Pt2Pd3Cu (P4/mmm), neutral N interstitial, 54-atom cell, from the pure elements by HSE06 (remark: doubtful: it includes the strain energy of another functional's geometry) → ΔE_f 1.35 eV
LaIrSbO (#129), neutral Sb on the Ir site, relative to the pure elements, supercell of 32 atoms by LDA (remark: doubtful: it includes the strain energy of another functional's geometry) → ΔE_f 1.53 eV
ZrPd5As (P4/mmm), neutral As-on-Pd antisite (11-fold site), 28-atom cell, from the pure elements by HSE06 (remark: doubtful: it includes the strain energy of another functional's geometry) → ΔE_f 2.03 eV
HfZrTi3N5 (#107), neutral Ti on the Hf site, relative to the pure elements, supercell of 50 atoms by PBEsol → ΔE_f -0.08 eV
AlSnS2 (#166), neutral C interstitial, relative to the pure elements, supercell of 28 atoms by PBEsol → ΔE_f 2.66 eV
Co7NiB8 (Pm), neutral O interstitial, 32-atom cell, from the pure elements by r2SCAN+rVV10 → ΔE_f 3.93 eV
GaAlBP3 (#156), neutral B on the Ga site, relative to the pure elements, supercell of 54 atoms by HSE06 → ΔE_f 0.38 eV
Cd4SnS5 (#139), neutral vacant Cd site (site 1 of 2), relative to the pure elements, supercell of 50 atoms by BEEF-vdW (remark: doubtful: it includes the strain energy of another functional's geometry) → ΔE_f 0.56 eV
TiNb2As (#1), neutral Nb on the As site, relative to the pure elements, supercell of 32 atoms by r²SCAN → ΔE_f 3.85 eV
HfNiCuIn (#164), neutral Hf on the Cu site, relative to the pure elements, supercell of 32 atoms by PBEsol → ΔE_f 2.06 eV
Sr2AgCu3As4 (#115), neutral vacant Cu site (4-fold site), relative to the pure elements, supercell of 30 atoms by r2SCAN+D3(BJ) → ΔE_f 0.49 eV
Sr2Rh2GeSi (#99), neutral vacant Rh site, relative to the pure elements, supercell of 24 atoms by r2SCAN+rVV10 → ΔE_f 2.66 eV